Calculated properties

Crystal, System, Functional, Remark, Result
CH2CH on Ru(0001) with 9.8 preadsorbed CH per nm², 1.02 nm² of surface per periodic cell, RPBE//rev-vdW-DF2, the same calculation in rev-vdW-DF2 missed its lab check on clean surfaces, ΔE_form (ref. CH4(g) and H2(g)) 2.52 eV; shift in adsorption energy vs. the clean surface (positive if weaker) 0.43 eV
CH2CH(O)CHCH on Mo(110), -, RPBE//rev-vdW-DF2, the same calculation in rev-vdW-DF2 missed its lab check, "reaction energy to form it from the gases CH4, H2O and H2 4.10 eV"
O interstitial defect in a low-density amorphous InGaZnO4 network (4.75 g cm⁻³), "at a site where it rests at charge 0 as a peroxide ion, with O bonded to Ga at 1.90 Å, In at 2.28 Å, and O bonded to Zn at 2.15 Å, In at 2.25 Å, In at 2.26 Å, Fermi level at the conduction band minimum, against ½O2", HISS, "a learned potential made the glass; not checked against measurements, and a related check on crystals missed; a single hole may be bound too weakly; one site in one model", "E_form, charge state -1 -0.21 eV"
SiCl adsorbed on Si-precovered Rh(211) with 23.4 Si atoms per nm², 1.07 nm² of surface per periodic cell, r²SCAN+rVV10//rev-vdW-DF2, the same calculation in rev-vdW-DF2 missed its lab check on clean surfaces; the surface itself rearranges; the layer rearranges into a lower form than its reference; an adsorbed state may be short-lived; the slab's lower magnetic state isn't used, "reaction energy to form it from the gases SiH4, HCl and H2 2.21 eV; shift in adsorption energy vs. the clean surface (positive if weaker) 6.19 eV"